[PBEsol] Bi1 Ca1 Cd1 F1 [P4/nmm, #129] (remark: without LO-TO splitting): highest optical phonon frequency at Γ = 217 cm⁻¹
[LDA] Zr3CN [R3c]: formation energy per atom = -1.34 eV per atom
[RPBE] ordered GaAs0.5Sb0.5 [P-4m2, #115], 2 GPa: computed band gap = 0.30 eV; vs observed: GaAs0.5Sb0.5 (alloy, F-43m) at ambient pressure: band gap 0.81 eV
[PBEsol] LaMn2Si2 [I4/mmm], +1.5% biaxial strain in the (001) plane: computed band gap = 0.00 eV
[rev-vdW-DF2] copper gallium oxide [Cmc21, #36], biaxially strained by -0.75% in the (001) plane: unit cell dimension a = 3.201 Å, length of lattice vector b = 5.545 Å, unit cell dimension c = 10.87 Å, mass per unit volume = 5.689 g/cm3, mean nearest-neighbor separation = 1.905 Å, min. O–1NN distance = 1.829 Å; vs observed: unstrained CuGaO2 (R-3m): density 6.034 g/cm³ (X-ray)
[rev-vdW-DF2] As1 Ga1 P2 Se6 [P21, #4]: formation energy per atom = -0.07 eV per atom
[AM05] Al1 Zr3 [Pm-3n, #223], lattice parameters set to Nb3Al values (remark: doubtful): N(E) within ~0.2 eV of EF = 0.997 states/eV per atom
[PET-OMat-S (machine-learned potential)] Fe2 Ni3 Ru3 [Pmmm, #47]: K0 = 212 GPa
[PBEsol] Au6 Cd1 Se6 Zr1 [R3, #146]: unit cell dimension a = 7.704 Å, unit cell dimension c = 19.74 Å, mass per unit volume = 9.130 g/cm3, mean nearest-neighbor separation = 2.531 Å, min. Cd–1NN distance = 2.615 Å, d_max from Cd to its first coordination shell = 2.615 Å
[PBE] RuMoN2 [P3m1]: N(E) within ~0.2 eV of EF = 0.671 states/eV per atom
[PBE] RuCuHg2 [P4/mmm], on the lattice of CoCuHg2: net magnetic moment μ = 0.19 μ_B/atom
[PBEsol] Cu3 Sn1 [P63/mmc, #194], -1.5% axial strain in the [1-100] direction (remark: doubtful: the k-mesh, or the interpolation on it, may be too coarse): energy relative to the unstrained structure = 0.626 meV atom⁻¹